Computed values

ruthenium adatom on copper (110) by transition-state theory on r2SCAN+rVV10 (remark: this method missed its lab check on barriers; the adatom is metastable, as it's lower once it enters or rearranges the surface) => rate per path of hopping in the easiest direction (25 °C) 11000 s⁻¹, rate per path of hopping in the easiest direction (100 °C) 540000 s⁻¹, rate per path of hopping in the easiest direction (250 °C) 4.4e+07 s⁻¹, rate per path of hopping in the easiest direction (400 °C) 5.1e+08 s⁻¹
hydroxylated β-Ga2O3(010), with 5.8 terminal OH and 5.8 bridging OH per nm², reaction O-H* + AlMe2(OiPr) → O-AlMe(OiPr)* + CH4 (first ligand exchange), 1.37 nm² cell by transition-state theory on RPBE//r2SCAN+rVV10 (remark: r2SCAN+rVV10 missed its lab check on barriers) => log10 of the rate constant of crossing the barrier in s⁻¹ (from the adsorbed state, 100 °C) 4.3, log10 of the rate constant of crossing the barrier in s⁻¹ (from the adsorbed state, 200 °C) 5.9, log10 of the rate constant of crossing the barrier in s⁻¹ (from the adsorbed state, 300 °C) 6.9, log10 of the rate constant of crossing the barrier in s⁻¹ (from the adsorbed state, 400 °C) 7.7